{"compound": "ordered Ge0.5Si0.5O2", "space_group": "#82", "system": "In(Si), 20% In", "method": "GW (G0W0@r²SCAN)", "calculated widest DOS gap near the Fermi level E_F [eV]": 4.782, "calculated occupied-unoccupied gap [eV]": 1.181}